Compound, Space group, System, Method, Remark, Surface energy [J/m²]
LaY₄As₅, C2/m, "(1 1 0) face, d_slab = 7.8 Å", BLYP, doubtful: it includes the strain energy of another functional's geometry, 1.20
Ti₆RhCu, I4/mmm, "(1 0 0) face, d_slab = 4.3 Å", HISS, doubtful: it includes the strain energy of another functional's geometry, 1.95
SrRh2Zn, R-3m, "(10-10) surface, 7.6 Å film", PET-MAD-S 1.6 (machine-learned potential), -, 1.46
NaCuBrI, P3m1, "(112̄0) face, d_slab = 8.7 Å", HISS, doubtful: it includes the strain energy of another functional's geometry, 0.10
HfAg₄Zn₅, P4/mmm, "(1 1 0) face, d_slab = 4.3 Å", r2SCAN+D3(BJ)-ATM, doubtful: it includes the strain energy of another functional's geometry, 1.25
BeHgS₂, Pmn2₁, "(1 0 0) face, d_slab = 7.4 Å", PBEsol, -, 0.30
Ba₂MgB₂S₆, C2/m, "(1 0 0) face, d_slab = 14.9 Å", LDA, doubtful: it includes the strain energy of another functional's geometry, 0.56
TiNiAs, Pnma, "(1 0 0) face, d_slab = 12.3 Å", SevenNet-l3i5 (machine-learned potential), -, 1.50
CaAg₃Ga₃, P2₁/m, "(0 1 0) face, d_slab = 4.4 Å", SevenNet-l3i5 (machine-learned potential), -, 0.59
Hf2CrRh, P4/mmm, "(110) surface, 6.8 Å film", MACE-MPA-0 (machine-learned potential), -, 1.83
wolframite-type scandium tantalate, P2/c, "(1 1 0) face, d_slab = 7.3 Å", PBEsol, -, 1.39
layered perovskite distrontium ruthenate, I4/mmm, "(0 0 1) face, d_slab = 12.7 Å", PBEsol, -, 0.74
KAuC₂, P4/mmm, "(1 1 0) face, d_slab = 6.0 Å", HSE06, -, 0.14
Ba₅Se₄Te, Immm, "(1 0 0) face, d_slab = 7.0 Å", r2SCAN, -, 0.70
Rb₄PtAs₂, R3̄m, "(112̄0) face, d_slab = 14.5 Å", AM05, doubtful: it includes the strain energy of another functional's geometry, 0.29
Ir2InGa, P4/mmm, "(110) surface, 10.5 Å film", HSE06, doubtful: it includes the strain energy of another functional's geometry, 1.77